Simulation summary

[DFT-r2SCAN] Se3TeW2, isolated sheet, +3% in-plane uniaxial strain perpendicular to the shortest lattice vector: theoretical smallest direct gap = 1.488 eV